First-principles data

compound & symmetry & system & functional & result \\
\hline
CrGa$_2$La$_3$O$_9$ & P$\bar{3}$m1, no. 164 & - & r2SCAN + spin-orbit coupling & magnetocrystalline anisotropy K 0.0023 MJ/m³; MAE 0.0025 meV per magnetic atom \\
NiMnSc & Imma, no. 74 & - & r2SCAN + spin-orbit coupling & Mn orbital magnetic moment (spin quantization axis along a) 0.013 μ_B; m$_{orb}$(Mn) for M ∥ b 0.011 μ_B \\
Ir$_2$NiGe$_3$ & R$\bar{3}$c, no. 167 & 193Ir Mössbauer spectroscopy & DFT (r2SCAN) & ΔE$_Q$(Ir) -3.71 mm/s; principal EFG component V$_{zz}$ at the Ir site -24.1 ×10²¹ V/m²; Ir quadrupolar asymmetry parameter η$_Q$ 0.00 \\
U$_2$AgBa$_3$S$_9$ & P3m1, no. 156 & - & r2SCAN+rVV10 & Ag 4d orbital occupancy per atom 9.7; VBM-referenced center of mass of the occupied Ag 4d partial DOS -3.49 eV; Ba 5p orbital occupancy per atom 6.0; VBM-referenced center of mass of the occupied Ba 5p partial DOS -13.27 eV; U 6d orbital occupancy per atom 3.0; U 5f orbital occupancy per atom 2.9 \\